TaB2 (tantalum diboride) (P6/mmm, hexagonal), F bound to the Ta vacancy, F adjacent to 1 B, with B of the host shifted off the regular lattice sites | DFT (r2SCAN) (remark: the real crystal is probably full of vacancies, unlike this ideal one) | ħω_min of the three F normal modes (frozen host): 49 meV | ħω_2 of F in the frozen host (ω1 ≤ ω2 ≤ ω3): 53 meV | highest vibrational mode energy ħω of F (host atoms fixed): 90 meV